DFT-PBEsol run on cobalt adatom on ruthenium (10-10) finished: adatom–Ru bond length (shortest) at the lowest-barrier diffusion transition state = 2.21 angstrom, vertical distance above the clean surface's outermost atom at the saddle of the minimum-barrier hop = 1.40 angstrom, Bader charge at the saddle point for the most favorable hop = 0.14 e, unsigned Hirshfeld spin moment of the adatom in the transition state for the easiest hop = 1.75 μ_B
r2SCAN+rVV10 run on a single W adatom on one layer of pseudomorphic Ru on Ir(111) (remark: the program warned about an electronic state; the added element's arrangement is assumed) finished: minimum adatom–Ru distance in the ground-state adsorption geometry = 2.33 angstrom, perpendicular height over the clean surface's highest atom, in the most favorable site = 1.68 angstrom, Bader charge at the preferred adsorption site = 0.53 e, adatom spin moment magnitude (Hirshfeld) at the preferred adsorption site = 0.00 μ_B
rev-vdW-DF2 run on a single Zr adatom on bare RuAl(110) finished: adatom–Ru bond length (shortest) at the lowest-barrier diffusion transition state = 2.18 angstrom, vertical distance above the clean surface's outermost atom at the saddle of the minimum-barrier hop = 1.92 angstrom, Bader charge at the saddle point for the most favorable hop = 0.94 e, unsigned Hirshfeld spin moment of the adatom in the transition state for the easiest hop = 0.00 μ_B